Within HSE06, Ag4Bi2O5 [Pnna] is found to have a calculated band gap of 1.22 eV.